r2SCAN predicts that Fe2 La1 P2 in I4/mmm has an average La vibrational frequency ω_av of 101 cm-1, an average Fe vibrational frequency ω_av of 212 cm-1 and an average P vibrational frequency ω_av of 280 cm-1.